{"compound": "ZnSnO3 (amorphous)", "system": "reaction Zn-O + H2O → Zn-OH + H-O of one molecule with one Zn-O bond, single 2.01 Å bond chosen for low ETS, 4 O around the attacked Zn, 2 Sn and 1 Zn around the leaving O, whose other bonds make 98° and 132° with this one", "method": "PBE0-D3(BJ) on r2SCAN+rVV10 geometries", "remark": "barely checked against measurements; a learned potential made the glass; other bonds change too; probably about 0.2 eV too low, to judge by coupled cluster on molecules; the search is unsure in glasses with a metal; includes a lasting rearrangement of the glass", "transition-state energy (relative to the free gas and the empty glass) [eV]": 0.04}
{"compound": "tetragonal GaAlSb2", "space_group": "P-4m2", "system": "zinc substitutional on aluminum, ordered alloy, chemical potentials referenced to the elemental phases", "method": "HSE", "remark": "not checked against measurements", "formation energy with Fermi level in mid gap [eV]": 0.31, "most stable charge with Fermi level in mid gap [e]": -1, "formation energy with Fermi level at valence band top (charge -1) [eV]": 0.86}